First-principles data

According to HSE06 on r2SCAN geometries, an In atom (bonded to 5 O and 1 H; to 6 O without the defect; 2.28 Å from the defect) at an O vacancy with one H 3.6 Å away (charge -1; as H on metal; the missing O was bonded to 3 In; the metals nearest to the vacant site are Ga at 1.7 Å, In at 1.7 Å, In at 2.3 Å, In at 3.1 Å and In at 3.1 Å) in amorphous In-Ga-Zn-O (In:Ga:Zn = 3:1:1) (remark: such values missed their lab check, which had only other elements; a learned potential made the glass; it may ionize in a larger cell; metals trap two of the electrons, and in HSE06 such forms are almost never as stable as charge +1) has a C_Q (e²qQ/h) of ¹¹⁵In of -339 MHz.
At the LAK on r2SCAN geometries level, an In atom (bonded to 5 O; to 6 O without the defect; 2.69 Å from the defect) at an O vacancy (charge +2; the missing O was bonded to 4 In; nearest metals In at 2.4 Å, In at 2.5 Å, In at 2.5 Å, In at 2.7 Å and Zn at 3.5 Å) in a-InZnO (In:Zn = 2:1) (remark: such values missed their lab check, which had only other elements; a learned potential made the glass) shows a C_Q (e²qQ/h) of ¹¹⁵In of 211 MHz.
According to r2SCAN, an In atom (bonded to 6 O; 3.77 Å from the defect) at an O vacancy (charge +2; the missing O was bonded to 1 In, 1 Ga and 1 Zn; nearest metals Zn at 1.8 Å, Ga at 2.0 Å, In at 2.6 Å, In at 3.3 Å and In at 3.4 Å) in amorphous In-Ga-Zn-O (In:Ga:Zn = 3:1:2) (remark: such values missed their lab check, which had only other elements; a learned potential made the glass; the structure isn't a minimum in HSE06) has a C_Q (e²qQ/h) of ¹¹⁵In of 219 MHz and a quadrupolar asymmetry of 0.50.
According to r2SCAN, an In atom (bonded to 5 O at 2.08 to 2.21 Å) in a-InGaO (In:Ga = 1:2) (quenched structure 8, no defects) (remark: such values missed their lab check, which had only other elements; a learned potential made the glass) has a C_Q (e²qQ/h) of ¹¹⁵In of 173 MHz and a quadrupolar asymmetry of 0.89.
According to LAK on r2SCAN geometries, an In atom (bonded to 5 O; 3.76 Å from the defect) at interstitial H (charge -1; as a hydroxyl; nearest metals Zn at 2.5 Å, In at 2.8 Å, Zn at 2.9 Å, Zn at 3.1 Å and In at 3.1 Å) in a-InZnO (In:Zn = 1:2) (remark: such values missed their lab check, which had only other elements; a learned potential made the glass; it may ionize in a larger cell; metals trap two of the electrons, and in HSE06 such forms are almost never as stable as charge +1) has a C_Q (e²qQ/h) of ¹¹⁵In of -160 MHz.
At the r2SCAN level, an In atom (bonded to 5 O; 3.74 Å from the defect) at an O vacancy with one H 2.3 Å away (charge -1; as H on metal; the missing O was bonded to 2 In and 1 Zn; the metals nearest to the vacant site are In at 1.6 Å, In at 1.8 Å, Zn at 2.3 Å, Zn at 2.8 Å and Zn at 3.3 Å) in amorphous In-Ga-Zn-O (In:Ga:Zn = 2:1:2) (remark: such values missed their lab check, which had only other elements; a learned potential made the glass; metals trap two of the electrons, and in HSE06 such forms are almost never as stable as charge +1) shows a C_Q (e²qQ/h) of ¹¹⁵In of -319 MHz and a quadrupolar asymmetry of 0.19.
At the r2SCAN level, an In atom (bonded to 6 O; 3.90 Å from the defect) at an O vacancy holding two H (charge 0; as two H on metals; the missing O was bonded to 2 In and 2 Zn; nearest metals In at 2.1 Å, Zn at 2.3 Å, In at 2.4 Å, Zn at 2.6 Å and Zn at 3.7 Å) in amorphous In-Ga-Zn-O (In:Ga:Zn = 5:1:3) (remark: such values missed their lab check, which had only other elements; a learned potential made the glass) shows a C_Q (e²qQ/h) of ¹¹⁵In of 216 MHz and a quadrupolar asymmetry of 0.72.
According to HSE06 on r2SCAN geometries, an In atom (with a share of the trapped electrons; neighbours O at 2.08, 2.11, 2.45 and 2.55 Å; nearest metal Zn at 2.55 Å; 1.84 Å from the defect) at an O vacancy (charge 0; the missing O was bonded to 1 In and 2 Zn; nearest metals Zn at 1.7 Å, In at 1.8 Å, Zn at 2.3 Å, Zn at 3.4 Å and Zn at 3.5 Å) in amorphous In-Zn oxide (In:Zn = 1:1) (remark: such values missed their lab check, which had only other elements; a learned potential made the glass; the structure isn't a minimum in HSE06; the sign means little, as η is near 1) has a C_Q (e²qQ/h) of ¹¹⁵In of -442 MHz and a quadrupolar asymmetry of 0.87.
According to r2SCAN, an In atom (with a share of the trapped electrons; neighbours O at 2.08, 2.15, 2.27 and 2.33 Å; nearest metal In at 2.83 Å; 1.94 Å from the defect) at an O vacancy (charge 0; the missing O was bonded to 2 In and 1 Ga; nearest metals In at 1.7 Å, In at 1.9 Å, Ga at 2.0 Å, In at 3.6 Å and In at 3.8 Å) in a-InGaO (In:Ga = 2:1) (remark: such values missed their lab check, which had only other elements; a learned potential made the glass) has a C_Q (e²qQ/h) of ¹¹⁵In of -261 MHz and a quadrupolar asymmetry of 0.55.
According to r2SCAN, an In atom (bonded to 6 O; 2.99 Å from the defect) at interstitial H (charge +1; as a hydroxyl; nearest metals In at 2.7 Å, In at 2.7 Å, In at 2.8 Å, In at 2.9 Å and In at 3.0 Å) in a-InGaO (In:Ga = 3:1) (remark: such values missed their lab check, which had only other elements; a learned potential made the glass; includes a lasting rearrangement of the glass) has a C_Q (e²qQ/h) of ¹¹⁵In of 311 MHz and a quadrupolar asymmetry of 0.59.
According to LAK on r2SCAN geometries, an In atom (bonded to 5 O and 1 H; to 5 O without the defect; 2.02 Å from the defect) at interstitial H (charge -1; as H on metal; nearest metals In at 1.8 Å, In at 2.0 Å, Ga at 3.1 Å, Ga at 3.5 Å and Ga at 3.7 Å) in a-InGaO (In:Ga = 1:1) (remark: such values missed their lab check, which had only other elements; a learned potential made the glass; usually not the lowest form at this charge) has a C_Q (e²qQ/h) of ¹¹⁵In of 220 MHz.
At the HSE06 on r2SCAN geometries level, an In atom (bonded to 6 O at 2.11 to 2.38 Å) in a-InZnO (In:Zn = 5:1) (quenched structure 7, no defects) (remark: such values missed their lab check, which had only other elements; a learned potential made the glass) shows a C_Q (e²qQ/h) of ¹¹⁵In of -231 MHz.